Simulation summary

| Crystal | Case | Method | Remark | Stable charge state with the Fermi level at the VBM of monoclinic HfO₂ [e] | Stable charge state for a Fermi level at the conduction band bottom of monoclinic HfO₂ [e] |
|---|---|---|---|---|---|
| O vacancy with added F near the interface of monoclinic HfO₂(001) on amorphous SiO₂ | within monoclinic HfO₂, 1.5 Å away from interface no. 1 | TASK | one site in one model; shallow levels aren't counted | 1 | -1 |